Simulation summary

Hg2Zn3S4Se in R3m; AK13; direction-averaged hole mass m$_h$ (harmonic mean): 0.638 m₀
Mg7BeSe8 in P3m1; DFT (PBEsol); direction-averaged hole mass m$_h$ (harmonic mean): 0.527 m₀; shear modulus (VRH average): 16.76 GPa; Hill Young's modulus E$_H$: 45.27 GPa; largest normal-mode wavenumber at the simulation cell's Brillouin-zone center: 454.3 cm⁻¹; mixing energy relative to MgSe and BeSe in the P63mc structure: 23.60 meV/atom; ν$_H$: 0.351
Mg5OTe4 in I-4m2; DFT (PBEsol) (remark: doubtful); direction-averaged hole mass m$_h$ (harmonic mean): 0.561 m₀
MoMg$_3$P$_4$ in Pmn2$_1$; DFT (r2SCAN) (remark: doubtful); direction-averaged hole mass m$_h$ (harmonic mean): 0.749 m₀
CsPdI3 in C2/m; DFT (PBEsol); direction-averaged hole mass m$_h$ (harmonic mean): 1.441 m₀; shear modulus (VRH average): 4.02 GPa; Hill Young's modulus E$_H$: 10.44 GPa; ν$_H$: 0.300; speed of sound (longitudinal, polycrystalline): 1.699 km s⁻¹
NaK$_3$H$_2$O$_2$Cl$_2$ in Pm; DFT (PBEsol) (remark: doubtful); direction-averaged hole mass m$_h$ (harmonic mean): 2.945 m₀
zinc metavanadate (ZnV$_2$O$_6$) in Amm2; DFT (r2SCAN) (remark: doubtful); direction-averaged hole mass m$_h$ (harmonic mean): 1.726 m₀
Zn$_2$Cd$_3$SeTe$_4$ in R3m; DFT (r2SCAN); direction-averaged hole mass m$_h$ (harmonic mean): 0.241 m₀
WAlScO$_6$ in P$\bar{3}$1c; r2SCAN+D3(BJ)-ATM; direction-averaged hole mass m$_h$ (harmonic mean): 0.941 m₀
SnCd$_5$S$_5$Te in P3m1; DFT (r2SCAN) (remark: doubtful: the gap is so narrow that the bands may be inverted); direction-averaged hole mass m$_h$ (harmonic mean): 0.610 m₀
Sc2AlN3 in Pmmm; DFT (r2SCAN); direction-averaged hole mass m$_h$ (harmonic mean): 0.350 m₀; shear modulus (VRH average): 171.3 GPa; Hill Young's modulus E$_H$: 409.6 GPa; ν$_H$: 0.196; speed of sound (longitudinal, polycrystalline): 10.40 km s⁻¹
YCdAsSe in R3m; DFT (r2SCAN); direction-averaged hole mass m$_h$ (harmonic mean): 1.487 m₀
ScInAl2N4 in C2/m; TASK (remark: doubtful); direction-averaged hole mass m$_h$ (harmonic mean): 0.588 m₀
CsK2RbAu2P2 in Pm; hybrid DFT (HSE06); direction-averaged hole mass m$_h$ (harmonic mean): 1.926 m₀; mixing energy relative to Cs$_3$RbAu$_2$P$_2$ and K$_3$RbAu$_2$P$_2$ in the Pm structure: 11.34 meV/atom
BaCaOsO6 in P3; DFT (PBEsol) (remark: doubtful); direction-averaged hole mass m$_h$ (harmonic mean): 2.112 m₀
AgNa$_2$AsS$_4$ in I$\bar{4}$; r2SCAN+D3(BJ); direction-averaged hole mass m$_h$ (harmonic mean): 1.194 m₀
CaSr$_3$Cl$_8$ in Pm$\bar{3}$m; TPSS; direction-averaged hole mass m$_h$ (harmonic mean): 1.063 m₀
AlScYN$_3$ in P3m1; DFT (LDA) (remark: doubtful: the gap is so narrow that the bands may be inverted); direction-averaged hole mass m$_h$ (harmonic mean): 0.421 m₀
TiAu$_2$F$_6$ in P$\bar{3}$1m; AM05; direction-averaged hole mass m$_h$ (harmonic mean): 3.431 m₀
In$_3$Ir$_3$Zr$_2$HfMg$_3$ in Imm2; HLE17 (remark: doubtful); direction-averaged hole mass m$_h$ (harmonic mean): 0.611 m₀
CrMgBa$_2$O$_6$ in Fm$\bar{3}$m; hybrid DFT (HSE06) (remark: doubtful); direction-averaged hole mass m$_h$ (harmonic mean): 3.064 m₀
HfZrTiSeS5 in Cm; DFT (r2SCAN); direction-averaged hole mass m$_h$ (harmonic mean): 0.314 m₀
NbAg$_3$S$_4$ in P$\bar{4}$3m; DFT (PBEsol); direction-averaged hole mass m$_h$ (harmonic mean): 0.708 m₀; shear modulus (VRH average): 14.70 GPa; Hill Young's modulus E$_H$: 37.88 GPa; c$_{11}$: 66.29 GPa; c$_{12}$: 11.58 GPa
HfRb$_2$Cl$_2$Br$_4$ in C2/m; DFT (PBEsol) (remark: doubtful); direction-averaged hole mass m$_h$ (harmonic mean): 1.203 m₀
In$_3$Ba$_3$Ge$_2$SbO$_{14}$ in P321; DFT (r2SCAN) (remark: doubtful); direction-averaged hole mass m$_h$ (harmonic mean): 4.156 m₀
Sn$_2$Ge$_2$STe$_3$ in R3m; TASK; direction-averaged hole mass m$_h$ (harmonic mean): 2.696 m₀
Mg$_2$Cd$_3$S$_4$Se in R3m; DFT (r2SCAN); direction-averaged hole mass m$_h$ (harmonic mean): 0.470 m₀
AuAgS in P2$_1$/m; r2SCAN+D3(BJ); direction-averaged hole mass m$_h$ (harmonic mean): 0.199 m₀
RbSnSb in R3m; WC (remark: doubtful: the gap is so narrow that the bands may be inverted); direction-averaged hole mass m$_h$ (harmonic mean): 0.199 m₀
AgN2Te in P-1; r2SCAN+D3(BJ) (remark: doubtful); direction-averaged hole mass m$_h$ (harmonic mean): 0.677 m₀
Sc$_4$Se$_3$STe$_2$ in C2; vdW-DF3-opt1; direction-averaged hole mass m$_h$ (harmonic mean): 0.234 m₀
Sc$_2$AgAsSe$_2$ in I$\bar{4}$m2; DFT (PBEsol); direction-averaged hole mass m$_h$ (harmonic mean): 0.859 m₀; shear modulus (VRH average): 6.52 GPa; Hill Young's modulus E$_H$: 18.82 GPa; c$_{11}$: 73.68 GPa; c$_{12}$: 52.59 GPa